Simulation summary

According to LAK, cubic OsTeSe in P213, cubic has a theoretical minimum direct gap minus fundamental gap with the LAK functional of 0.17 eV.